{"compound": "CdVAlO4", "space_group": "Imma", "method": "DFT-PBEsol", "Poisson's ratio (Voigt–Reuss–Hill average)": 0.361, "longitudinal acoustic velocity (polycrystalline average) [km/s]": 6.788, "polycrystalline transverse sound velocity [km/s]": 3.162, "θD from the mean sound velocity [K]": 477.2}
{"compound": "Fr2NaTlF6", "space_group": "Fm-3m", "method": "DFT-PBEsol", "Poisson's ratio (Voigt–Reuss–Hill average)": 0.283, "longitudinal acoustic velocity (polycrystalline average) [km/s]": 2.950, "polycrystalline transverse sound velocity [km/s]": 1.622, "θD from the mean sound velocity [K]": 202.9}